First-principles data

aqueous conversion of [Cu(C2HO4)(H2O)2] (roughly seesaw, singlet, ligand bound by 2 carboxyl O, protonated at carboxyl O) to [Cu(C2HO4)(H2O)2] (T-shaped, singlet, ligand bound by 1 carboxyl O, protonated at carboxyl O), ligand, in any protonation state: oxalate / PBE0-D3(BJ)/SMD//B3LYP-D4 with no outer waters (remark: not checked against measurements) / ΔG° at 25 °C 3.3 kJ/mol